Simulation summary

| crystal | case | theory | remark | result |
|---|---|---|---|---|
| zero-bias MIM junction of FE ZrO2(001) (Pca2_1) with W(110) on both sides | 6 cation planes thick, bcc W strained to fit the film, abrupt single-domain model, polarization counted from cubic fluorite, at the interface that the polarization points toward | r²SCAN+rVV10 | not checked against measurements | areal density of O(film)–W(electrode) contacts 8.8 per nm²; smallest interatomic separation between film-side O and electrode-side W 2.01 Å; mean contact distance between the film's oxygen and the electrode's tungsten atoms 2.08 Å; areal density of Zr(film)–W(electrode) contacts 28.8 per nm²; smallest interatomic separation between film-side Zr and electrode-side W 2.84 Å; mean contact distance between the film's zirconium and the electrode's tungsten atoms 3.26 Å |
| WN/o-HfO2/WN stack in short circuit ((001)-oriented Pca2_1 film, W-terminated (0001) electrodes) | 8 cation planes thick, NiAs-type WN strained to fit the film, abrupt single-domain model, polarization counted from cubic fluorite, at the interface that the polarization points toward | r²SCAN+rVV10 | not checked against measurements; the electrode is strained by up to 6.7% | areal density of O(film)–W(electrode) contacts 7.6 per nm²; smallest interatomic separation between film-side O and electrode-side W 1.98 Å; mean contact distance between the film's oxygen and the electrode's tungsten atoms 2.03 Å; areal density of Hf(film)–W(electrode) contacts 29.3 per nm²; smallest interatomic separation between film-side Hf and electrode-side W 2.81 Å; mean contact distance between the film's hafnium and the electrode's tungsten atoms 3.29 Å |
| zero-bias MIM junction of FE Hf0.5Zr0.5O2(001) (Pca2_1) with W(110) on both sides | 10 cation planes thick, ordered alloy, bcc W strained to fit the film, abrupt single-domain model, polarization counted from cubic fluorite, at the interface that the polarization points toward | r²SCAN+rVV10 | not checked against measurements | areal density of O(film)–W(electrode) contacts 8.8 per nm²; smallest interatomic separation between film-side O and electrode-side W 2.02 Å; mean contact distance between the film's oxygen and the electrode's tungsten atoms 2.09 Å; areal density of Zr(film)–W(electrode) contacts 15.1 per nm²; smallest interatomic separation between film-side Zr and electrode-side W 2.82 Å; mean contact distance between the film's zirconium and the electrode's tungsten atoms 3.26 Å |
| a shorted capacitor of polar (Pca21) Hf0.5Zr0.5O2 (111) between W-ended WN(0001) electrodes | 6 cation planes thick, ordered alloy, NiAs-type WN strained to fit the film, abrupt single-domain model, polarization counted from cubic fluorite, at the interface that the polarization points toward | r²SCAN+rVV10 | not checked against measurements | areal density of O(film)–W(electrode) contacts 11.0 per nm²; smallest interatomic separation between film-side O and electrode-side W 2.04 Å; mean contact distance between the film's oxygen and the electrode's tungsten atoms 2.16 Å; areal density of Hf(film)–W(electrode) contacts 15.5 per nm²; smallest interatomic separation between film-side Hf and electrode-side W 2.90 Å; mean contact distance between the film's hafnium and the electrode's tungsten atoms 3.27 Å |